Computed values

monoclinic bismuth aluminum selenide (BiAlSe₂) (C2/c, no. 15)
functional: r2SCAN+rVV10
mean Bader basin volume (Bi): 33.8 Å³
mean Bader basin volume (Al): 5.3 Å³
mean Bader basin volume (Se): 30.2 Å³

TmB2C2 (P4/mbm)
functional: r2SCAN
unscreened plasma energy of free electrons: 5.35 eV
lowest plasmon: 1.72 eV
width of clear window above plasmon: 0.00 eV
sunlight absorbed by an opaque piece: 46 %
daylight through a 10 nm film: 64 %
width of hyperbolic range: 0.17 eV

CsTmZnSe3 (Cmcm)
functional: r2SCAN+rVV10
electrons per atom (filled shells, Cs 5p): 6.0
band centre from the valence band top (filled shells, Cs 5p): -8.00 eV
electrons per atom (filled shells, Tm 5d): 1.9
electrons per atom (filled shells, Zn 3d): 10
band centre from the valence band top (filled shells, Zn 3d): -6.46 eV
electrons per atom (filled shells, Se 4p): 4.9

monoclinic titanium cobalt iridium antimonide (Ti₂CoIrSb₂) (Pm, no. 6)
functional: r2SCAN
distance to the next valence band: 0.00 eV

rhombohedral Sr-Rh-Zn compound Sr₂Rh₃Zn (R-3m, no. 166)
functional: r2SCAN
reflectance (450 nm): 52 %
reflectance (550 nm): 57 %
reflectance (633 nm): 59 %
reflectance (650 nm): 60 %

NpPu2N3 (Immm)
functional: r2SCAN
states at the Fermi level: 0.71 per eV per atom

monoclinic ScRaNaSi₂O₇ (P2₁/m, no. 11)
functional: r2SCAN
nearest neighbours (Si–O): 1.61 Å
nearest neighbours (Sc–O): 2.03 Å
nearest neighbours (Na–O): 2.41 Å
nearest neighbours (Ra–O): 2.86 Å

SrFeNpO5 (C2/c)
functional: r2SCAN+U
energy above hull: 101 meV/atom
density: 6.29 g/cm³
formation energy with spin-orbit coupling: -2.884 eV/atom